* S2 Sb1 Sc1 (P1), lattice fixed to that of ScBiS2: r²SCAN theoretical energy band gap 1.2 eV